DFT results

In-doped SrZrO3 perovskite with 1 In on Zr sites and 1 interstitial hydrogen per 8 f.u., lowest arrangement found, stress-free, space group P1; r2SCAN+rVV10 (remark: not checked against measurements); avg. bond distance for Sr: 2.660 Å; min. Sr bond length: 2.453 Å; effective coordination number (ECN) of strontium: 7.6; maximum displacement of strontium atoms from their ideal sites: 0.30 Å; avg. bond distance for Zr: 2.098 Å; min. Zr bond length: 1.965 Å
initially bare cubic TaN(100), then modified (added O: 2.6 per nm²), recoil ejection of O from the surface, kick along the outward normal to the O atom, which has 1 O-Ta bond to the surface and is outermost, 0.77 nm² cell at 0 K; DFT-r2SCAN; bond length d_O–Ta to the substrate before the impulse: 1.72 Å; Bader charge on the kicked O atom before the kick: -0.92 e; mean Bader charge on the bonded Ta neighbors before the kick: 2.42 e
diamond-cubic germanium, arsenic–vacancy defect pair (AsGe–VGe), at the measured lattice, charge 0, spin 1/2, about Cs symmetry, nucleus: Ge with 3 Ge at 2.47 to 2.48 Å, with the most spin; DFT-HSE06 (remark: probably depends on the cell's size; sensitive to the k-mesh; rough, as it's sensitive to the k-mesh; the isotropic part lacks core polarization); isotropic ⁷³Ge hyperfine constant: -174 MHz; anisotropic ⁷³Ge hyperfine coupling constant b (A∥ = a + 2b): -14.6 MHz
initial intermediate in the rupture of the Si-N bond of SiF3-N(SiH3)2, a molecular model of silicon nitride, by the HF2⁻ anion in water, 2 further explicit waters, etchant at 1 mol/L, associative path; at this point: adduct; B3LYP-D4/C-PCM; Si(central)–N(leaving) bond length: 1.733 Å
amorphous phase of In-Ga-Zn-O with 1:2:1 cation stoichiometry, Ga atom (bonded to 6 O; to 5 O without the defect; 3.67 Å from the defect) at an O vacancy with one H 2.4 Å away (charge -1; as H on metal; the missing O was bonded to 3 Ga; the metals nearest to the vacant site are Ga at 1.4 Å, Zn at 2.0 Å, Ga at 2.3 Å, Zn at 3.0 Å and Ga at 3.2 Å); DFT-r2SCAN (remark: not checked against measurements; a learned potential made the glass; metals trap two of the electrons, and in HSE06 such forms are almost never as stable as charge +1; without the cell's charged background, about 0.2 eV higher per unit of positive charge; with the core hole its sign may differ); Ga 1s binding energy shift in the initial-state approximation, relative to the Ga mean in the pristine film: -0.14 eV; initial-state ΔBE(Ga 1s) vs. the same atom without the defect: -0.03 eV
ZnTe (space group F-43m), S on Te's site at the Zn core of the 30° Shockley partial, Burgers vector 1/6⟨112⟩, line along ⟨110⟩, glide plane (111), core structure: glide set, unreconstructed, one defect per 17.3 Å of line; dielectric-dependent r2SCAN hybrid on r2SCAN geometries (remark: the same calculation in r2SCAN missed its lab check in Si); segregation energy to the dislocation for charge state 0, sign chosen so that positive means attraction: 0.21 eV
amorphous In-Ga-Zn oxide (In:Ga:Zn = 2:1:3), O atom (bonded to 2 In and 1 Zn; 3.78 Å from the defect) at interstitial H (charge -1; as a hydroxyl; nearest metals Zn at 2.5 Å, Zn at 2.5 Å, In at 2.7 Å, Ga at 2.7 Å and Zn at 3.2 Å); DFT-r2SCAN (remark: not checked against measurements; a learned potential made the glass; it may ionize in a larger cell; metals trap two of the electrons, and in HSE06 such forms are almost never as stable as charge +1; without the cell's charged background, about 0.2 eV higher per unit of positive charge; with the core hole its sign may differ); O 1s binding energy shift in the initial-state approximation, relative to the O mean in the pristine film: -0.70 eV; initial-state ΔBE(O 1s) vs. the same atom without the defect: -0.18 eV
one Ge atom adsorbed on Si(111) with each topmost Si atom capped by a single F; DFT-PBEsol (remark: the same calculation in r2SCAN+rVV10 missed its lab check on barriers; the adatom is metastable, as it's lower once it enters or rearranges the surface; an idealized termination); E_a for hopping along the fast-diffusion direction: 0.192 eV
GaF3(01-12) at its sixfold site, reaction Ga* + 3 F* + TMEDA(g) → Ga vacancy + GaF3(TMEDA)(g) (TMEDA = tetramethylethylenediamine) at a top Ga atom (originally bonded to 6 F), 2.01 nm² cell; rev-vdW-DF2//r2SCAN+rVV10 (remark: not checked against measurements); overall reaction energy per atom removed: 1.60 eV
α-quartz SiO2(0001) with 9.7 geminal silanols per nm², after 6.3 exchanges per nm² of OH for Cl, one impact of a neutral 50 eV Ar atom, incident along the normal, on a line that passes 1.52 Å from Cl 0.7 Å above the top and 1.33 Å from O 2.2 Å below the top, slab at 0 K, at the moment of the greatest force on the projectile; r2SCAN molecular dynamics (remark: the total energy wasn't well conserved; one trajectory, not a mean); E_k(projectile): 25.30 eV
MoF6* → MoF5* + F* on Mo(321) already carrying 7.2 × 10¹⁴ CO/cm², 1.11 nm² cell; optB88-vdW//rev-vdW-DF2 (remark: the same calculation in rev-vdW-DF2 missed its lab check on clean surfaces' barriers; the layer rearranges into a higher form than its reference, and a lower one may exist); E_TS relative to the gas-phase reactant: -1.93 eV
Ta2O5 (amorphous), reaction Ta-O + CH3OH → Ta-OCH3 + H-O of one molecule with one Ta-O bond, at one 2.11 Å bond picked as typical, with the attacked Ta bonded to 6 O, and the leaving O to 3 Ta at angles of 104° and 127° to the bond; r2SCAN+rVV10 (remark: this method missed its lab check on reaction energies; a learned potential made the glass; other bonds change too; the search is unsure in glasses with a metal; the attacked bond doesn't fully break; includes a lasting rearrangement of the glass); ΔG_rxn (25 °C, each gas at 1 bar): 2.16 eV; ΔG_rxn (400 °C, each gas at 1 bar): 2.93 eV; ΔG_rxn (900 °C, each gas at 1 bar): 3.92 eV
a-Si3N4 (4.3 F nm⁻², 4.3 NH nm⁻²), etch step (*N)2(*NH)SiF + H2O(g) → (*N)2SiF(OH)···*NH2 (H2O adding across the Si-N back bond (to *NH)), at the Si that starts bonded to F at 1.59, N at 1.69, N at 1.80 and N at 1.84 Å, 1.16 nm² cell; r2SCAN+rVV10 (remark: not checked against measurements; one patch of a glass that a learned potential made; one site of one small amorphous model; the surface is metastable, as it has a lower form); initial-state adsorption energy E_ad (negative for binding): -0.64 eV
amorphous ternary oxide containing indium and zinc in a mole ratio of 2 to 1, Zn atom (bonded to 4 O; 3.56 Å from the defect) at an O vacancy (charge 0; the missing O was bonded to 2 In and 1 Zn; nearest metals In at 1.5 Å, In at 1.9 Å, Zn at 2.1 Å, Zn at 3.6 Å and In at 3.6 Å); HSE06 on r2SCAN geometries (remark: such values missed their lab check; a learned potential made the glass; includes a lasting rearrangement of the glass); ⁶⁷Zn quadrupole coupling constant (C_Q): 29.6 MHz
HfO2(-111) (monoclinic, clean surface), Ta atom (in C8H24N4Ta; bonded to 4 N, and to 2 O of the surface) of the adsorbed product of the step Ta(NMe2)5 → Ta(NMe2)4* + NMe2*, coverage 0.76 per nm²; HSE06 ΔSCF on r2SCAN+rVV10 geometries (remark: not checked against measurements; the product may have lower forms; less sure, as electrons probably drifted into a level that the hole pulls down; less sure for a transition metal in a compound); Ta 4f7/2 CLS relative to Ta with 5 N neighbors in gaseous Ta(N(CH3)2)5: 1.51 eV
an O vacancy near the interface of amorphous Al2O3 on bixbyite In2O3(001), 4.0 Å into the amorphous Al2O3 from interface 1, at a site bonded to 3 Al; TASK (remark: one site in one model; one charge is only metastable; includes a wider rearrangement of the stack; not converged with the cell's size; a lower structure may be missing; the same calculation in HSE06 missed its lab check); +2/+1 thermodynamic transition level with respect to the VBM of bixbyite In2O3: 3.56 eV; +2/0 thermodynamic transition level with respect to the VBM of bixbyite In2O3: 3.11 eV
reaction Ni(Me-amd)2(g) + 4 (CH3)2NNH2(g) → Ni(s) + 2 C2H2(g) + 12 HCN(g) + 17 H2(g), Me-amd: N,N'-dimethylacetamidinate; RPBE//rev-vdW-DF2 (remark: this method missed its lab check, putting depositions too far uphill); electronic energy change of the reaction, ΔE: 19.74 eV; Gibbs reaction energy at 200 °C, all gases at 1 bar each: -2.12 eV; Gibbs reaction energy at 300 °C, all gases at 1 bar each: -5.72 eV; Gibbs reaction energy at 400 °C, all gases at 1 bar each: -9.36 eV
amorphous ternary oxide containing indium and gallium in a mole ratio of 2 to 1, Ga atom (bonded to 5 O; 3.77 Å from the defect) at an O vacancy (charge +2; the missing O was bonded to 4 In; nearest metals In at 2.3 Å, In at 2.3 Å, In at 2.5 Å, In at 2.7 Å and Ga at 3.8 Å); LAK on r2SCAN geometries (remark: such values missed their lab check; a learned potential made the glass); ⁷¹Ga C_Q: 16.6 MHz
amorphous phase of In-Ga-Zn-O with 2:3:1 cation stoichiometry, Ga atom (neighbours O at 1.90, 1.91, 1.92, 1.98, 2.18 and 2.28 Å; nearest metal In at 2.93 Å; 2.86 Å from the defect) at interstitial H (charge +1; as a hydroxyl; nearest metals Ga at 2.4 Å, Ga at 2.5 Å, In at 2.7 Å, Ga at 2.9 Å and Ga at 3.0 Å); LAK on r2SCAN geometries (remark: such values missed their lab check; a learned potential made the glass; the sign means little, as η is near 1); ⁷¹Ga C_Q: 19.6 MHz; asymmetry η_Q of the quadrupole coupling tensor: 0.96
gas-phase conversion of AlF3 to AlBrF2 via protonolysis by HBr with release of HF; transition-state theory with Eckart tunneling on PW6B95-D3(BJ)//ωB97X-D3(BJ) (remark: the same calculation in ωB97M-V missed its lab check on rates; overstated, as the saddle lies below the reactants); common logarithm of the high-pressure limiting rate coefficient in cm³ molecule⁻¹ s⁻¹ at 100 °C: -12.4; common logarithm of the high-pressure limiting rate coefficient in cm³ molecule⁻¹ s⁻¹ at 200 °C: -11.6; common logarithm of the high-pressure limiting rate coefficient in cm³ molecule⁻¹ s⁻¹ at 300 °C: -11.4; common logarithm of the high-pressure limiting rate coefficient in cm³ molecule⁻¹ s⁻¹ at 400 °C: -11.4
amorphous ternary oxide containing indium and zinc in a mole ratio of 5 to 1, O atom (bonded to 4 In and 1 Zn; 3.46 Å from the defect) at an O vacancy (charge +2; the missing O was bonded to 2 In and 1 Zn; nearest metals Zn at 2.3 Å, In at 2.5 Å, In at 2.9 Å, Zn at 3.2 Å and In at 3.2 Å); HSE06 on r2SCAN geometries (remark: such values missed their lab check; a learned potential made the glass); ¹⁷O quadrupole coupling constant (C_Q): -2.14 MHz
wurtzite aluminum nitride, carbon–magnesium defect pair (CN–MgAl), charge +1, spin 1/2, about C1 symmetry, nucleus: Mg with 3 N at 1.99 to 2.05 Å and 1 C at 2.37 Å, part of the defect, 2.37 Å from the atom with the most spin; DFT-HSE06 (remark: this charge is never the stable one; the isotropic part lacks core polarization); ²⁵Mg Fermi contact term a_iso: -4.53 MHz; b(²⁵Mg) = (A∥ − a)/2: -1.57 MHz
reaction Ti(N(CH3)2)2Cl2* → Ti(N(CH3)2)2Cl* + Cl* on Si-terminated C54-TiSi2(111) precovered with 5.1 I per nm², 1.36 nm² cell; harmonic transition-state theory on r2SCAN+rVV10//rev-vdW-DF2 (remark: the same calculation in rev-vdW-DF2 missed its lab check on clean surfaces' barriers; the barrier may be too high, as the path starts above the reactants' lowest state; the layer rearranges into a higher form than its reference, and a lower one may exist; any barrier to entering the layer is left out; may be too fast, as any rise to the separated fragments isn't counted); log10 of the reactive sticking coefficient at 300 °C, neglecting site blocking by the layer: -3.8
reaction Cu(cod)* → Cu* + cod* on Al/Cu-terminated θ-CuAl2(101), cod: 1,5-cyclooctadiene; RPBE//rev-vdW-DF2 (remark: this method puts whole depositions too far uphill); reaction energy relative to isolated adsorbed species, without coadsorbate interactions: -0.08 eV